Simulation summary

SrGe4Se5 [Immm, no. 71] / r²SCAN / E_form -0.53 eV per atom
Ga2Te5 [I4/m, no. 87] / GGA-PBEsol (remark: without LO-TO splitting) / highest optical phonon frequency at Γ 227 cm⁻¹